Calculations on ordered PbS0.5Se0.5 (P3m1, no. 156) with MACE-MPA-0 (machine-learned potential) yield a lowest optical phonon frequency at Γ (imaginary shown as negative) of 36.64 cm-1.